{"formula": "NbVP", "sg": "P-62m", "xc": "r²SCAN", "cell volume per atom [Å^3/atom]": 13.9}
{"formula": "ZrSn2S6", "sg": "C2/m", "xc": "r2SCAN+D3(BJ)", "cell volume per atom [Å^3/atom]": 23.1}